Q: What does PBE give for the MnNb(10-10) surface (R-3m) (3.4 Å film) (remark: doubtful)?
A: The density of states within about 0.2 eV of the Fermi level is 1.323 states/eV per atom.

Q: What does WC give for L12 FeNi3?
A: The density of states within about 0.2 eV of the Fermi level is 0.725 states/eV per atom, the mean Fermi velocity is 3.095 10⁵ m/s, the spin polarisation near the Fermi level is -57.63 % and the largest spin moment on one atom is 2.870 μB.
Measurements on FeNi3 (Pm-3m) find an ordered moment of 3.1 μB (single crystal, for Fe, 300 K, atomically ordered, neutron scattering).

Q: What does r²SCAN give for a (001)-oriented film of CuZr2 (about 11 Å thick, with Al for the outermost Zr)?
A: The density of states within about 0.2 eV of the Fermi level is 0.434 states/eV per atom.

Q: What does PBE give for NiAs-type PV (P63/mmc)?
A: The density of states within about 0.2 eV of the Fermi level is 0.650 states/eV per atom and the mean Fermi velocity is 2.335 10⁵ m/s.

Q: What does LDA give for the tetragonal rutile O2V(1 0 0) surface (6.8 Å film)?
A: The density of states within about 0.2 eV of the Fermi level is 0.838 states/eV per atom.

Task: estimate the optB88-vdW result for the N2TaZr(10-10) surface (P-3m1) (5.2 Å film).
Answer: density of states within about 0.2 eV of the Fermi level 0.707 states/eV per atom

Q: What does PW91 give for the PdSe(10-10) surface (P63/mmc) (6.6 Å film)?
A: The density of states within about 0.2 eV of the Fermi level is 0.481 states/eV per atom.

Task: estimate the PBE result for alpha-Ca.
Answer: density of states within about 0.2 eV of the Fermi level 1.309 states/eV per atom and mean Fermi velocity 3.841 10⁵ m/s

Q: What does PBEsol give for the CoFe(0 1 0) surface (Cmmm) (4.0 Å film)?
A: The density of states within about 0.2 eV of the Fermi level is 0.867 states/eV per atom, the spin polarisation near the Fermi level is -57.85 % and the largest spin moment on one atom is 2.796 μB.

Task: estimate the PBE result for the Cu(1 1 1) surface (4.2 Å film).
Answer: density of states within about 0.2 eV of the Fermi level 0.348 states/eV per atom

Q: What does LDA give for a two-dimensional (2D) nanosheet of 1T-NbSe2 (1 layer)?
A: The density of states within about 0.2 eV of the Fermi level is 0.704 states/eV per atom.

Task: estimate the r²SCAN result for H2Pd2Th (P6/mmm).
Answer: density of states within about 0.2 eV of the Fermi level 0.419 states/eV per atom

Q: What does PBEsol give for the (110) surface of RuIr (P4/mmm) (5.7 Å film)?
A: The density of states within about 0.2 eV of the Fermi level is 1.432 states/eV per atom.

Task: estimate the PBE+D3 result for beta-SrSi2 (I41/amd).
Answer: density of states within about 0.2 eV of the Fermi level 0.261 states/eV per atom

Task: estimate the PBE result for the TaV(1 0 0) surface (Cmmm) (6.4 Å film).
Answer: density of states within about 0.2 eV of the Fermi level 1.631 states/eV per atom

Task: estimate the PBEsol result for CNNb2 (P-3m1).
Answer: density of states within about 0.2 eV of the Fermi level 0.426 states/eV per atom and mean Fermi velocity 4.568 10⁵ m/s

Q: What does PBEsol give for CoIn (Pm-3m)?
A: The density of states within about 0.2 eV of the Fermi level is 0.685 states/eV per atom, the mean Fermi velocity is 3.373 10⁵ m/s, the spin polarisation near the Fermi level is 31.41 % and the largest spin moment on one atom is 0.348 μB.

Task: estimate the PBE result for the (110) surface of TaC (F-43m) (15.3 Å film).
Answer: density of states within about 0.2 eV of the Fermi level 0.355 states/eV per atom

Task: estimate the PBEsol result for Al2MnNi (P4/mmm).
Answer: density of states within about 0.2 eV of the Fermi level 0.471 states/eV per atom, mean Fermi velocity 4.240 10⁵ m/s, spin polarisation near the Fermi level -22.16 % and largest spin moment on one atom 2.178 μB

Q: What does LDA give for Mg2Sn (P-62m)?
A: The density of states within about 0.2 eV of the Fermi level is 0.441 states/eV per atom.

Task: estimate the PBE result for the RhTi(11-20) surface (R-3m) (5.9 Å film).
Answer: density of states within about 0.2 eV of the Fermi level 1.020 states/eV per atom

Task: estimate the RPBE result for a sheet of FeSe (P4/nmm) (1 layer) (remark: doubtful).
Answer: density of states within about 0.2 eV of the Fermi level 0.729 states/eV per atom

Task: estimate the r2SCAN+D4 result for the Au2CaCd(1 1 0) surface (Fm-3m) (9.7 Å film) (remark: doubtful).
Answer: density of states within about 0.2 eV of the Fermi level 0.466 states/eV per atom

Q: What does LDA give for Ni2Pt (I4/mmm)?
A: The density of states within about 0.2 eV of the Fermi level is 1.717 states/eV per atom, the mean Fermi velocity is 2.734 10⁵ m/s and the largest spin moment on one atom is 0.578 μB.

Task: estimate the optB86b-vdW result for the fluorite-type Al2Pt(1 1 0) surface (6.3 Å film).
Answer: density of states within about 0.2 eV of the Fermi level 0.544 states/eV per atom

Task: estimate the PW91 result for 2H-S2Ta.
Answer: density of states within about 0.2 eV of the Fermi level 0.748 states/eV per atom

Task: estimate the PBE result for TaNbN2 (Imm2).
Answer: density of states within about 0.2 eV of the Fermi level 0.068 states/eV per atom

Task: estimate the PBEsol result for the InNi2Sb(1 0 0) surface (Pmn21) (7.6 Å film).
Answer: density of states within about 0.2 eV of the Fermi level 0.542 states/eV per atom

Task: estimate the PBEsol result for the CoFe2O3(0 0 1) surface (I4/mmm) (19.0 Å film) (remark: doubtful).
Answer: density of states within about 0.2 eV of the Fermi level 0.765 states/eV per atom and spin polarisation near the Fermi level -90.10 %

Task: estimate the AM05 result for AlNaSi (P4/nmm).
Answer: density of states within about 0.2 eV of the Fermi level 0.144 states/eV per atom

Task: estimate the PBEsol result for the (0001) surface of Ni2In3 (P-3m1) (10.6 Å film).
Answer: density of states within about 0.2 eV of the Fermi level 0.470 states/eV per atom

Task: estimate the PBE result for the Al4TaTi(0 1 0) surface (Amm2) (3.9 Å film).
Answer: density of states within about 0.2 eV of the Fermi level 0.680 states/eV per atom